DFT results

[RPBE] Ta-terminated rock-salt TaN(111) / C54 TiSi2(001) junction, bottom layer first, surface-cell ratio 7:3, at most 0.3% strain, each crystal's close-packed direction rotated by 18° relative to that of the one below, lattice parameters ordered a < b < c (remark: the same calculation in r2SCAN missed its lab check; an idealized interface): work of adhesion per unit area for TiSi2 atop TaN = 3.81 J/m²
[DFT-r2SCAN] bcc Mo(110) / 4 atomic planes of fcc Rh(111) / bcc Mo(110) junction, stack listed bottom to top, 5:6:5 surface unit cells, maximum strain 2.8%, twist between close-packed rows of successive crystals 19° then 19° (remark: this method missed its lab check; an idealized interface; it has moments that may be an artifact): work of adhesion between the Rh and the upper Mo = 4.84 J/m²
[DFT-PBEsol] fcc Cu(111) / 1 atomic plane of hcp Ru(0001) / fcc Cu(111) junction, stack listed bottom to top, 13:12:13 surface unit cells, maximum strain 1.8%, twist between close-packed rows of successive crystals 16° then 16°, leads aligned (remark: the same calculation in r2SCAN missed its lab check; an idealized interface; a layer is distorted or partly rebuilt; a lower structure may exist): work of adhesion between the Ru and the upper Cu = 3.88 J/m²
[RPBE] Ta-terminated rock-salt TaN(111) / L12 Al3Sc(111) junction, bottom-to-top order, 13:4 surface-cell match, maximum strain 1.6%, 14° twist between close-packed rows of successive crystals (remark: the same calculation in r2SCAN missed its lab check; an idealized interface): work of adhesion per unit area for Al3Sc atop TaN = 3.03 J/m²
[DFT-r2SCAN] fcc Cu(111)–B32 LiAl(110) contact, bottom-to-top order, 10:2 surface-cell match, maximum strain 1.2%, 6° twist between close-packed rows of successive crystals (remark: this method missed its lab check; an idealized interface): Wa for LiAl over Cu = 2.31 J/m²
[DFT-r2SCAN] bcc W(001) / 4 atomic planes of rock-salt TiN(001) / bcc W(001) junction, stacking listed from the bottom, up to 2.9% strain, close-packed rows aligned (remark: this method missed its lab check; an idealized interface; it has moments that may be an artifact): thermodynamic work of adhesion, upper tungsten on TiN = 5.49 J/m²
[r2SCAN+rVV10] bcc W(110) / one sheet of graphene / bcc W(110) junction, bottom to top, 8:11:8 surface-cell match, max strain 2%, close-packed rows of each layer rotated 11° then 11° from the layer below, zigzag rows for the sheet (remark: the same calculation in r2SCAN missed its lab check; an idealized interface; a layer is distorted or partly rebuilt): work of adhesion (between the graphene and the upper W) = 1.39 J/m²
[DFT-r2SCAN] Ti/Mo interface with (0001)_hcp ∥ (110)_bcc, the lowest in energy of 3 small samples, listed from the bottom up, matched at 14:15 surface cells, strained by up to 0.7%, close-packed rows parallel, with about 50% of the atoms exchanged at random between the two interfacial planes (remark: this method missed its lab check; the mixing is imposed, and needn't be stable): Wad (Mo on Ti, demixing energy included) = 5.29 J/m²